Within phonons alone in PBEsol, at 300 K, Zr2CBi (space group P63/mmc) is found to have an electron mean free path at 300 K of 7.5 nm.

Ag2S3 (space group Fdd2) was studied in at 0 K, r2SCAN+rVV10, where its max. clamped EO coefficient r_ij equals 2.42 pm/V, its largest product of refractive index cubed and clamped Pockels coefficient equals 50.7 pm/V and its clamped n³r/ε in the optimal direction (ε parallel to the applied field) equals 5.56 pm/V.

Within r2SCANh, RaSr3Ti4O12 (space group P4/mmm) is found to have a net magnetization of 0.00 Bohr magnetons per atom.

Within HSE06, on the structure from r2SCAN, Na2ZrSe3 (space group C2/m) is found to have an ε_∞ (HSE06) of 6.21.

LaCr3(BO3)4 (space group R32) was studied in derived from displacements and Berry phases for the dielectric response (r2SCAN+U), where its mean wavenumber of the polar vibrational modes equals 61 cm^-1.

FeO (space group C2/c) was studied in r2SCAN+U, where its enthalpy of formation equals -1.43 eV/atom. When FeO (Fm-3m) is measured, the formation enthalpy is -63.7 kcal/mol, or -1.38 eV/atom (nominal FeO).

Within DFT (r2SCAN), PtSeO4 (space group C2/c) is found to have a shear modulus of 10 GPa and a Young's modulus of elasticity of 26 GPa.

Hf2Te (space group C2/m) was studied in DFT (PBEsol), where its volume per atom equals 23.2 Å^3/atom.